Simulation summary

| Compound | Case | Theory | Remark | Local magnetic moment of the ejected fragment (atomic spheres) at 14.38 fs [Bohr magnetons] | Local magnetic moment of the ejected fragment (atomic spheres) at 26.65 fs [Bohr magnetons] | Local magnetic moment of the ejected fragment (atomic spheres) at 42.41 fs [Bohr magnetons] | Local magnetic moment of the ejected fragment (atomic spheres) at 62.38 fs [Bohr magnetons] | Local magnetic moment of the ejected fragment (atomic spheres) at 84.28 fs [Bohr magnetons] | Local magnetic moment of the ejected fragment (atomic spheres) at 110.31 fs [Bohr magnetons] |
|---|---|---|---|---|---|---|---|---|---|
| rearranged form of amorphous HfO2 with F, then modified (O replaced by 2 F: 0.8 per nm²) | recoil ejection of HfF from the surface, kick along the outward normal to the group HfF as a whole, which has 2 Hf-O and 5 Hf-F bonds to the surface and whose Hf lies 1.77 Å below the highest atom, 1.19 nm² cell at 0 K, one trajectory after a recoil of 16.41 eV, the departing fragment being the kicked atoms with any ligands that hung on them, less any that have broken away | r2SCAN molecular dynamics | may be off, as the trajectory didn't conserve energy well; a learned potential made the glass | 0.00 | 0.00 | 0.00 | 0.00 | 0.00 | 0.00 |